formula	case	functional	remark	core-level Hf 4f binding-energy shift (relative to the mean line inside the monoclinic HfO2 without the defect) [eV]	initial-state part of the Hf 4f shift (relative to the mean line inside the monoclinic HfO2 without the defect) [eV]	final-state (screening) part of the Hf 4f shift (relative to the mean line inside the monoclinic HfO2 without the defect) [eV]
m-HfO2(001) on a-SiO2	Hf atom (bonded to 6 O at 2.00 to 2.14 Å; 2.3 Å from the defect's centre; 4.2 Å into the monoclinic HfO2 from the interface) at an O vacancy (charge +2; 2.5 Å into the monoclinic HfO2 from the interface) in a stack	PBEsol ΔSCF on HSE06 geometries	atoms' shifts narrowly missed their lab check; one small model of the interface; the frozen core made Hf's shifts 21% too large in test molecules	0.24	0.17	0.07